DFT results

DFT-LDA run on ZrCoCu₂ intermetallic (I4/mmm), neutral cobalt-on-copper antisite (CoCu), 36-atom cell finished: density of states within about 0.4 eV of the Fermi level = 0.402 states/eV per atom